* ZnGa2PoTe3 (space group Cm): HSE06 hybrid DFT (remark: doubtful: it includes the strain energy of another functional's geometry) energy of mixing from ZnGa2Po4 and ZnGa2Te4 in the Fmm2 structure 0.213 meV/atom